With r2SCAN+rVV10, we obtain for the band of the Si-H stretch of SiH bonded to three Si (the highest in wavenumber of 3 such; one mode per cell) at the reacting site after the step Si-H* + Ir(acac)3 → Si-Ir(acac)2* + Hacac on H-saturated Si(100)-2×1 (two H per dimer, one on each Si) (computational cell 1.2 nm² in area) (remark: not checked against measurements; the product may have lower forms) an infrared band strength per cell for out-of-plane polarisation of 7.1 km/mol.

Calculations on Ga replacing Cd at the I2 fault, (0001) plane, in CdSe (space group P63mc) (charge state +1, relative to its bulk site on the lower-energy side of the polar fault) with PBEsol on rescaled r2SCAN geometries (VASP) (remark: not checked against measurements; uncertain by about 0.01 eV from the potential step across the fault) yield a site energy at 0.4 Å from the fault center toward the cation face (cubic stacking) of 0.019 eV and a site energy at 3.1 Å from the fault center toward the anion face (cubic stacking) of -0.004 eV.

With HISS, we obtain for C on Si's site near the interface of nitrided SiO2 on the polar faces of 4H-SiC (C-face 4H-SiC(000-1) with nitrided SiO2, site bonded to 4 O in the amorphous SiO2, 5.6 Å from interface 2) (remark: one site in one model; shallow levels aren't counted) a q (stable for all EF in the 4H-SiC gap) of 0.00 e.

Calculations on a shorted capacitor of polar (Pca21) ZrO2 (001) between Mo(110) electrodes (8 cation planes thick, bcc Mo strained to fit the film, abrupt single-domain model, polarization counted from cubic fluorite, with 1 O added for each outermost cation at its top interface, polarized away from the top interface, at the interface that the polarization points away from) with r2SCAN+rVV10 (remark: not checked against measurements) yield an interfacial separation (outermost film cations to first electrode plane) of 3.10 Å, a buckling of the interfacial electrode plane of 0.34 Å, a QTAIM charge per unit area on the closer half of the electrode of 9.48 e/nm², an average net charge on the film's outermost oxygen atoms from Bader analysis of -1.16 e and a maximum height of the film's O atoms above its outermost cation plane of 1.90 Å.

With PBEsol, we obtain for rutile TiO2 with 4 V for Ti and 1 Ti vacancy in 12 formula units (lowest arrangement found, stress-free, space group P1) (remark: not checked against measurements) a min. optical phonon freq. at Γ (35 atoms/cell, no NAC) of 64 1/cm and a maximum zone-center optical frequency ω_max for the 35-atom cell excluding LO-TO splitting of 968 1/cm.

With r2SCAN ΔSCF on r2SCAN+rVV10 geometries, we obtain for an O atom (in CH3O; bonded to C, and to Ti of the surface) of the adsorbed product of the step MeOH → OMe* + H* (MeOH dissociates at a bond to H) on clean TiN(100) surface (adsorbate coverage of 0.86 per nm²) (remark: not checked against measurements; the program warned about the relaxation's electronic state; the product may have lower forms) a core-level O 1s binding-energy shift (relative to O bonded to H and C in gaseous MeOH, after adding the adsorbate-free surface's work function) of -5.20 eV, an initial-state part of the O 1s shift (relative to O bonded to H and C in gaseous MeOH, after adding the adsorbate-free surface's work function) of -1.16 eV and a final-state (screening) part of the O 1s shift (relative to O bonded to H and C in gaseous MeOH, after adding the adsorbate-free surface's work function) of -4.04 eV.

With r2SCAN, we obtain for a missing oxygen atom near the interface of o-HfO2(100) on a-SiO2 (0.3 Å into the orthorhombic HfO2 from interface 2, at a site bonded to 2 Hf + 1 Si, Fermi level at the VBM of orthorhombic HfO2, against O2 molecules) (remark: one site in one model; a nearby site is lower; a lower state of another sort isn't counted; not checked against measurements) a formation energy (q = +1) of 4.00 eV.

With r2SCAN, we obtain for In migration by the vacancy mechanism in ZrSi2 (space group Cmcm) (on Si's site, paired with a vacancy of Si, axes c < a < b, rich limits set by the pure elements or spontaneous vacancies, ignoring other compounds) (remark: this method missed its lab check; diffusion in real samples may be far faster) an activation energy for diffusion including vacancy formation in the zirconium-rich limit of 1.22 eV and an activation energy for diffusion including vacancy formation in the silicon-rich limit of 2.01 eV.

With DD-PBE0, we obtain for interstitial H in amorphous In2O3 (in cells of 150 atoms) (150-atom supercell, sample 2) (remark: a learned potential made the glass; the activation energy is too high, to judge by measurements on In-Ga-Zn oxides) a long-range Em from the lowest-energy site in the +1 charge state of 1.43 eV.

Calculations on a 5-atom Re cluster on α-cristobalite SiO2(101) with 2.4 OSiMe3 and 2.4 OH per nm² (lowest form found, unreacted with the surface) with r2SCAN+rVV10 (remark: this method missed its lab check; an atom lies within the surface; may include a change of the surface itself; rests on an intact structure that is metastable against reacting with the surface) yield a −E_form per atom of the adsorbed cluster, relative to isolated adatoms (positive = stable) of 3.45 eV and a binding energy of one atom to the rest of the adsorbed cluster, relative to an isolated adatom (positive if bound) of 4.60 eV.

Calculations on interstitial O in amorphous Ga-Zn oxide (Ga:Zn = 1:1) with HSE06 (remark: a learned potential made the glass; not checked against measurements, and a related check on crystals missed) yield a site-to-site standard deviation of the 0/-2 thermodynamic transition level of 0.20 eV and an intersite standard deviation of the height of the (0/-2) level above the top of the valence band of 0.21 eV.

With r2SCAN, we obtain for P vacancy near the pseudomorphic In0.5Ga0.5P/GaAs(001) interface (0.7 Å into the In0.5Ga0.5P from interface 1, at a site bonded to 3 Ga + 1 In, Fermi level at the VBM of GaAs, against black P) (remark: one site in one model; not converged with the cell's size; not checked against measurements) a formation energy (q = -1) of 3.54 eV and a formation energy (q = -2) of 4.53 eV.

Calculations on an N atom (in C9H23HfN3; bonded to 2 C and Hf, and to Hf of the surface; one of 2 alike) of the adsorbed product of the step O-Hf(NEtMe)3* + O → O-Hf(NEtMe)2(NMeCHMe)* + OH (earlier: Hf(NEtMe)4 binds at O-H and loses NEtMe as HNEtMe) on hydroxylated (-111) surface of monoclinic HfO2 with 2.3 terminal and 2.3 bridging OH groups per nm² (adsorbate coverage of 0.76 per nm²) with HSE06 ΔSCF on r2SCAN+rVV10 geometries (remark: its lab check passed, but had no case like this; the product may have lower forms) yield a binding energy Eb of the nitrogen 1s level with respect to the vacuum level of the surface without adsorbates (calibrated to one measured line) of 403.05 eV.

Calculations on the aqueous equilibrium [ReO3(OH)(H2O)] + H3PO4 ⇌ [ReO3(H2PO4)(H2O)2] (ligand, in any protonation state: phosphate) with PBE0-D3(BJ)/SMD//B3LYP-D4 with 12 explicit outer waters (remark: not checked against measurements, and ωB97M-V/SMD's mean absolute error on binding constants is 2.5 log units; a species may have a lower form) yield a decimal logarithm of the equilibrium constant K at 25 °C of -1.5.

With rev-vdW-DF2, we obtain for CH3CH(CH3)OH* on dmpd-precovered Ru(0001) (1.3 dmpd/nm²) (1.59 nm² cell, dmpd: 2,4-dimethylpentadienyl) a sum of net atomic Bader charges over the adsorbate of -0.04 e, an adsorbate-induced work function change of -0.28 eV and a highest adsorbate normal-mode frequency (harmonic approximation) of 3324 1/cm.

With PBE0-D3(BJ)//ωB97X-D3(BJ), we obtain for the exchange reaction BH(CH3)2(g) + SiH4(g) → BH2CH3(g) + SiH3CH3(g) (remark: not checked against measurements) a heat of reaction ΔH at 298 K of 16.2 kJ/mol.

With HSE06, we obtain for germanium-site gallium (GaGe) in argutite (GeO2) (charge 0, spin 1/2, about Cs symmetry, nucleus: Ga with 6 O at 1.88 to 2.06 Å, part of the defect, 2.06 Å from the atom with the most spin) (remark: the isotropic part lacks core polarization) a gallium-69 hyperfine parameter along the principal axis of weakest coupling of -32.2 MHz, an intermediate-magnitude principal value of the ⁶⁹Ga hyperfine tensor of -33.1 MHz and a principal value of A(⁶⁹Ga) with the greatest magnitude of -34.2 MHz.

With RPBE, we obtain for Pd2Si (space group P-62m) (Fe2P-type structure, in shear on (0001) along [-12-10], other stresses relaxed) (remark: not checked against measurements) a γ_eng at τ_peak of 15.4 %.

Calculations on an O atom (bonded to 2 Ga and 1 Zn; 3.14 Å from the defect) at interstitial H (charge -1; as H on metal; nearest metals Ga at 1.6 Å, Ga at 1.7 Å, Ga at 2.8 Å, Ga at 3.0 Å and Ga at 3.1 Å) in amorphous oxide of Ga and Zn in the atomic ratio 5:1 with LAK on r2SCAN geometries (remark: such values missed their lab check; a learned potential made the glass; usually not the lowest form at this charge) yield a ¹⁷O QCC (C_Q) of 5.78 MHz.

Calculations on Cl on O's site next to Li on Ga's site in beta-Ga2O3 (space group C2/m) (charge 0, spin 1/2, on the Ga site with 4 O at a mean 1.84 Å and the O site with 3 Ga at a mean 1.91 Å, about C1 symmetry, nucleus: Ga with 4 O at 1.83 to 1.86 Å, 3.22 Å from the atom with the most spin) with r2SCAN on HSE06 geometries yield an integrated spin magnetization in the atom's Voronoi volume of -0.003 electrons.

With harmonic transition-state theory on r2SCAN+rVV10//rev-vdW-DF2, we obtain for the reaction Ru(chd)* → Ru(cyclo[CH2CHCHCHCHCH])* + H* on Al/Ru-terminated RuAl(110) (chd: 1,3-cyclohexadiene) (remark: the same calculation in rev-vdW-DF2 missed its lab check on barriers; an adsorbate's ring lies on the surface, and has nearly left its metal; the barrier may be too low, as DFT didn't follow the whole path; the slab's lower magnetic state isn't used) a log10(k_rev/s⁻¹) at 300 °C, per site at unit coverages of 3.4.

With r2SCAN, we obtain for a pair made of indium-site beryllium and indium-site silicon (BeIn–SiIn) in zinc-blende InP (space group F-43m) (charge 0, Cs symmetry, local vibrational mode: the 4th highest of 12 found about its light atoms, shared by the defect's Be and Si) (remark: further local modes may be missing; the cell may be too small) a harmonic vibrational frequency shift on substituting ³⁰Si for the defect's ²⁸Si of -6.8 1/cm.

Calculations on a pair made of oxygen-site carbon and zirconium-site hafnium (CO–HfZr) in baddeleyite (ZrO2) (charge +3, spin 1/2, on the O site with 3 Zr at a mean 2.09 Å, about C1 symmetry, nucleus: Hf with 6 O at 2.03 to 2.30 Å and 1 C at 2.46 Å, part of the defect, 2.46 Å from the atom with the most spin) with HSE06 (remark: the isotropic part lacks core polarization) yield an isotropic component of the ¹⁷⁷Hf hyperfine tensor of 62.8 MHz and a dipolar ¹⁷⁷Hf hyperfine coupling constant T (A∥ = a_iso + 2T) of 6.61 MHz.

With HSE06 on r2SCAN geometries, we obtain for an O atom (neighbours Zn at 1.90 Å (which has 3 O), Zn at 2.00 Å (4 O), In at 2.05 Å (4 O); 2.77 Å from the defect) at an O vacancy with one H 2.7 Å away (charge 0; as H on metal; the missing O was bonded to 1 In and 3 Zn; the metals nearest to the vacant site are Zn at 1.9 Å, Zn at 2.0 Å, In at 2.2 Å, Zn at 2.2 Å and Zn at 3.1 Å) in amorphous In-Ga-Zn oxide (In:Ga:Zn = 5:1:6) (remark: not checked against measurements; a learned potential made the glass; it may ionize in a larger cell; this form is never the stable one in HSE06) a one-third of the trace of the ¹⁷O hyperfine tensor of -63.8 MHz, a smallest-magnitude principal value of the ¹⁷O hyperfine tensor of -59.6 MHz, a principal ¹⁷O hyperfine coupling constant of intermediate magnitude of -60.4 MHz and an oxygen-17 principal hyperfine parameter A of largest magnitude of -71.6 MHz.